Within DFT (r2SCAN), YPd₂B [#180] is found to have an interband ε2 at 3 eV of 9.9 and an interband ε2 at 5 eV of 7.9. MnAl₂TeO₈ [#65] was studied in r²SCAN + spin-orbit coupling, where its magnetocrystalline anisotropy energy per unit volume equals 0.11 MJ/m³ and its magnetic anisotropy energy (MAE) equals 0.081 meV per magnetic atom. LaIrIn₂ [#63] was studied in DFT (r2SCAN), where its optical dielectric constant (real part, 633 nm) equals 4.9 and its imaginary part of the dielectric constant at a wavelength of 633 nm equals 19. Within r²SCAN+U+rVV10, TlCu₃Br₈ [#6] is found to have a Cu–Br nearest-neighbor distance of 2.38 angstrom and a Tl–Br nearest-neighbor distance of 2.65 angstrom. Within DFT (r2SCAN), La₆NiAl₂ [#189] is found to have an optical dielectric constant (real part, 633 nm) of -14 and an imaginary part of the dielectric constant at a wavelength of 633 nm of 22. Ti₂TaAuC [#123] was studied in DFT (r2SCAN), where its formation energy from the elements equals -0.56 eV/atom. Within DFT (r2SCAN), ScMg₂Al [#63] is found to have a Sc–Al nearest-neighbor distance of 2.96 angstrom and a distance between nearest magnesium atoms of 2.98 angstrom. Hf₂Ni₇ [#12] was studied in DFT (r2SCAN), where its Vzz at the Hf nucleus equals 10.4 ×10²¹ V/m², its Hf quadrupolar asymmetry parameter ηQ equals 0.16, its Hf NQCC (absolute value) equals 848 MHz and its Hf NQR frequency ν_NQR (highest line) equals 181 MHz.